Computed values

At the DFT (r2SCAN) level, MnCu<sub>4</sub>S<sub>4</sub> in I-42m, tetragonal (remark: metallic, and in good metals electrons carry most of the heat) shows a Pugh's ratio B/G of 2.46, a compressional wave velocity of 5.13 km s⁻¹, a speed of sound (transverse waves) of 2.63 km s⁻¹, a mean sound velocity v<sub>m</sub> of 2.95 km s⁻¹, a T<sub>D</sub> of 343 K and a minimum lattice thermal conductivity of 0.88 W/(m K).
According to DFT (r2SCAN), SrGe<sub>5</sub> in Imma, orthorhombic has a volume of 22 Å³ per atom.